When cubic TiNb (Pm-3m) is calculated with DFT (r2SCAN), the largest atomic magnetic moment is 0.92 Bohr magnetons, the saturation magnetization is 0.00 T, the modulus of the electron spin polarization P(E_F) is 0.0 % and the energetic preference for ferromagnetism over the lowest-lying alternative ordering is -38.4 meV per magnetic atom.